{"compound": "Pb2SnSSe2", "space_group": "Immm", "system": "under uniaxial strain of -0.75% in the [100] direction", "method": "GGA-PBEsol", "maximum distance from Se to its first-shell neighbors [angstrom]": 3.062, "average strain perpendicular to the loading direction [%]": 0.245}
{"compound": "HfGeSi2O8", "space_group": "I-4m2", "system": "-3% biaxial strain in the (001) plane", "method": "GGA-PBEsol", "relative change in the (001) interplanar spacing [%]": 2.495}
{"compound": "IrPtGeSi", "space_group": "Pm", "system": "+1% (010) biaxial strain", "method": "GGA-PBE", "V/N [A^3/atom]": 15.8}
{"compound": "tin diselenide", "system": "isolated sheet", "method": "r²SCAN", "conduction band minimum below the vacuum level [eV]": 5.24}
{"compound": "InGa2AlO6", "space_group": "R3", "method": "MACE-MPA-0 (machine-learned potential)", "Hill-averaged shear modulus G_H [GPa]": 84.92, "Hill-averaged Young's modulus [GPa]": 220.7, "elastic stiffness c11 [GPa]": 334.8, "elastic stiffness c12 [GPa]": 148.6, "elastic stiffness c13 [GPa]": 103.8, "elastic stiffness c33 [GPa]": 284.6}
{"compound": "GdPt2Si", "space_group": "Pnma", "method": "PBE+U", "V/N [A^3/atom]": 18.1}
{"compound": "PbI2", "system": "sheet", "method": "r²SCAN", "conduction band minimum below the vacuum level [eV]": 3.77}
{"compound": "cubic perovskite KNiF3", "space_group": "Pm-3m", "method": "r²SCAN", "remark": "not the ground state", "V/N [A^3/atom]": 12.9}
{"compound": "lead titanate", "space_group": "R3m", "system": "+2% strain along the [0001] axis, no transverse cell relaxation", "method": "MACE-MPA-0 (machine-learned potential)", "E(ε) − E(0) [meV/atom]": 2.695, "axial stress under uniaxial loading (tensile positive) [GPa]": 3.228}
{"compound": "HfCrFe2", "space_group": "P4/mmm", "system": "under uniaxial strain of -2.4% in the [001] direction", "method": "GGA-PBEsol", "V/N [A^3/atom]": 12.6}
{"compound": "zinc blende beryllium telluride", "measured": "smallest direct gap = 4.1 eV (zinc blende, 300 K, optical reflection)", "method": "r²SCAN", "computed direct gap E_g,dir [eV]": 4.032}
{"compound": "tungsten trioxide", "space_group": "P2_1/c", "measured": "WO3 (triclinic, P-1): density = 7.27 g/cm³ (calculated from X-ray cell, X-ray powder diffraction)", "method": "GGA-PBEsol", "length of lattice vector a [angstrom]": 5.342, "b lattice parameter [angstrom]": 5.293, "c-axis length [angstrom]": 7.708, "crystal density [g/cc]": 7.067, "mean NN distance [angstrom]": 1.790, "lattice parameter β (conventional cell) [°]": 90.42}